At the vdW-DF-cx level, alpha-LaS2 shows a mass per unit volume of 5.02 g/cm^3 and an energy above the convex hull of competing phases of -15 meV per atom. Experiment gives LaS2 (tetragonal) a density of 4.9 g/cm³.
At the DFT-r2SCAN level, Sr2Lu6O11 in C2/m shows a mass per unit volume of 8.79 g/cm^3, an energy above the convex hull of competing phases of 36 meV per atom and a cohesion energy of 6.86 eV atom⁻¹.
According to r2SCAN+rVV10, BaAuTeF in P4_2/ncm, No. 138 has a mass per unit volume of 7.72 g/cm^3, an energy above the convex hull of competing phases of 15 meV per atom and a cohesion energy of 4.49 eV atom⁻¹.
At the rev-vdW-DF2 level, ordered CsIn0.5Ga0.5Br3 in Fm-3m, No. 225 shows a mass per unit volume of 4.42 g/cm^3 and an energy above the convex hull of competing phases of 36 meV per atom.
At the DFT-PBE level, BaMg2Pb2 in P4/nmm shows a mass per unit volume of 6.37 g/cm^3, an energy above the convex hull of competing phases of -42 meV per atom, a cohesion energy of 2.54 eV atom⁻¹ and an electronic DOS g(E_F) of 0.25 per eV per atom. Experiment gives BaMg2Pb2 (P4/nmm) a density of 6.5 g/cm³ (CaBe2Ge2 type, measured density).
According to DFT-PBEsol, LiZrNi2H6 in P4/mmm, No. 123 has a mass per unit volume of 5.07 g/cm^3 and an electronic DOS g(E_F) of 0.26 per eV per atom.
At the DFT-r2SCAN level, ε-In2S3 shows a mass per unit volume of 4.85 g/cm^3, an energy above the convex hull of competing phases of 21 meV per atom and a cohesion energy of 3.48 eV atom⁻¹. As measured, In2S3 (I41/amd) has a cohesive energy of 3.45 eV per atom (heats of formation). As measured, In2S3 (β, I41/amd) has a density of 4.61 g/cm³.
At the DFT-r2SCAN level, Co2Pd6Pt in Cmmm, No. 65 shows a mass per unit volume of 12.33 g/cm^3, an energy above the convex hull of competing phases of 4 meV per atom, a cohesion energy of 4.46 eV atom⁻¹ and an electronic DOS g(E_F) of 0.89 per eV per atom.
According to DFT-r2SCAN, Lu2ReC2 in Pnma, No. 62 has a mass per unit volume of 12.11 g/cm^3, a cohesion energy of 6.87 eV atom⁻¹ and an electronic DOS g(E_F) of 0.32 per eV per atom.
According to r2SCAN+D4, (NS2F2)(BF4) in Imm2, No. 44 has a mass per unit volume of 2.22 g/cm^3 and an energy above the convex hull of competing phases of 110 meV per atom.
At the r2SCAN+rVV10 level, trigonal Ge2Sb2Te5 shows a mass per unit volume of 6.15 g/cm^3 and a cohesion energy of 3.00 eV atom⁻¹. In the lab, Ge2Sb2Te5 (P-3m1) shows a density of 6.441 g/cm³ (trigonal, X-ray density).
At the r2SCAN+rVV10 level, LiCu2As2 in I4/mmm, No. 139 shows a mass per unit volume of 5.79 g/cm^3, an energy above the convex hull of competing phases of 25 meV per atom, a cohesion energy of 3.43 eV atom⁻¹ and an electronic DOS g(E_F) of 0.20 per eV per atom.
According to DFT-PBE, LaPtTe in Pnma, No. 62 has a mass per unit volume of 8.74 g/cm^3, an energy above the convex hull of competing phases of 248 meV per atom, a cohesion energy of 5.13 eV atom⁻¹ and an electronic DOS g(E_F) of 0.10 per eV per atom.
At the r2SCAN+U+rVV10 level, Na3Mn5Si8O24 in C2/m, No. 12 shows a mass per unit volume of 3.49 g/cm^3 and an energy above the convex hull of competing phases of 5 meV per atom. In the lab, it shows a density of 3.45 g/cm³ (ungarettiite, single crystal, from X-ray cell).
According to DFT-r2SCAN, Cu3Ge3Si5As9 in Pmm2, No. 25 has a mass per unit volume of 4.82 g/cm^3, an energy above the convex hull of competing phases of 25 meV per atom, a cohesion energy of 3.69 eV atom⁻¹ and an electronic DOS g(E_F) of 0.07 per eV per atom.
At the DFT-r2SCAN level, CdZn6Al in P-6m2, No. 187 shows a mass per unit volume of 7.04 g/cm^3, an energy above the convex hull of competing phases of 75 meV per atom, a cohesion energy of 1.61 eV atom⁻¹ and an electronic DOS g(E_F) of 0.24 per eV per atom.